First-principles data

Q: What does TPSS give for barium magnesium nitride (BaMgN₄) (C2)?
A: The computed band gap Eg is 0.00 eV.